Simulation summary

Q: What does r2SCAN give for a neutral La-site vacancy in IrLaO5 (P-1) (La-rich)?
A: The formation energy is 10.85 eV.

Q: What does r2SCAN give for a neutral Zn-site vacancy in ordered Mg0.5Zn0.5O (Pmc21) (Zn-rich)?
A: The formation energy is 6.72 eV.

Task: estimate the r2SCAN result for a neutral Cr vacancy in Nb2CrB2 (P4/mbm) (Cr-rich).
Answer: formation energy 2.11 eV

Task: estimate the r2SCAN result for a neutral Rh-site vacancy in In2Rh (P4/mmm) (Rh-rich).
Answer: formation energy 1.31 eV

Task: estimate the r2SCAN result for a neutral Te vacancy in Y6C3Te2 (C2/m) (Te-rich).
Answer: formation energy 3.53 eV

Task: estimate the r2SCAN result for a neutral Y-site vacancy in yttrium orthoaluminate (Pnma) (Y-rich).
Answer: formation energy 13.98 eV

Q: What does r2SCAN+rVV10 give for a neutral Se-site vacancy in SbSe2 (C2/m) (site 4i at 0.39 0 0.93, Se-rich)?
A: The formation energy is 0.72 eV.

Q: What does r2SCAN give for a neutral Ir-site vacancy in IrLaGe3 (I4mm) (Ir-rich)?
A: The formation energy is 2.71 eV.